First-principles data

According to OFR2, Nb2CoIrPt8 in No. 115 (remark: doubtful: it includes the strain energy of another functional's geometry) has a formation energy of -0.06 eV/atom.
According to r2SCAN meta-GGA, SrMgSb in No. 139 has a formation energy of -0.87 eV/atom.
At the r2SCAN meta-GGA level, Hg3STe2 in No. 5 (C2 site ordering, fraction of unlike pairs = 48%) shows a formation energy of -0.16 eV/atom.
At the r2SCAN meta-GGA level, Zr2GaB in No. 166 shows a formation energy of -0.55 eV/atom.
At the WC level, ScAuNiGa in No. 186 (remark: doubtful: it includes the strain energy of another functional's geometry) shows a formation energy of -0.64 eV/atom.
According to HSE06 hybrid DFT, CaAgAs in P-6m2 has a formation energy of -0.76 eV/atom.
According to AM05, Fe3Si2 in No. 166 has a formation energy of -0.40 eV/atom.
At the r2SCAN meta-GGA level, Sc5Bi4S in No. 71 shows a formation energy of -1.04 eV/atom.
At the optB88-vdW level, In3Al2As5 in No. 160 (remark: doubtful: it includes the strain energy of another functional's geometry) shows a formation energy of -0.36 eV/atom.
At the r2SCAN meta-GGA level, RaPdCl6 in No. 166 shows a formation energy of -1.41 eV/atom.
At the HSE06 hybrid DFT level, Hg4GeSTe4 in No. 107 (remark: doubtful: it includes the strain energy of another functional's geometry) shows a formation energy of -0.08 eV/atom.
At the MS0 level, UPt2In in No. 225 (remark: not the ground state) shows a formation energy of -0.46 eV/atom.